transition-state theory on optB88-vdW//r2SCAN+rVV10 run on a-SiO2 slab with 4.1 surface OH per nm², thiophene adsorbed, 1.45 nm² supercell, gas pressure 10 Pa (remark: not checked against measurements; one patch of a glass that a learned potential made; the reference surface relaxed to a lower form; the slab has a lower form) finished: log10 of the equilibrium fractional coverage by the intact molecule, ignoring reactions (250 °C) = -4.5